1. ZnHgSeS (R3m): r2SCAN+rVV10 field gradient Vzz (Hg) -2.11 ×10²¹ V/m², field gradient's asymmetry (Hg) 0.00, quadrupole coupling size (Hg) 19.7 MHz, highest NQR line (Hg) 9.86 MHz
2. Sr2RhIr3Si4 (P-4m2): r2SCAN meta-GGA field gradient Vzz (Rh) 3.47 ×10²¹ V/m²